Simulation summary

| Crystal | Symmetry | System | Method | Result |
|---|---|---|---|---|
| AuCu₂Sn₃ | R3̄, No. 148 | (112̄0) face, 10.9 Å slab | DFT (PBEsol) | electronic DOS in a window of about ±0.2 eV centered on the Fermi energy 0.439 states/eV per atom |
| MgCuS₂ | P3m1, No. 156 | (112̄0) face, 5.7 Å slab | PBEsol+DMFT | long-time d-shell moment in the paramagnet (maximum over sites) 0.069 μ_B; instantaneous d-shell moment (maximum over sites) 0.590 μ_B; m*/m_band 1.046 |
| karrooite (magnesium dititanate) | - | phosphorus substituting for oxygen (P_O) (next to 1 Mg and 3 Ti), 1/30 substitution | HLE16 | total spin moment ms of the cell 0.999 μ_B; highest spin moment of any atom 0.484 μ_B |
| Y₅Pd₄In | P4/mmm, No. 123 | (101) face, 6.9 Å slab | HSE06 hybrid DFT | calculated band gap Eg 0.00 eV |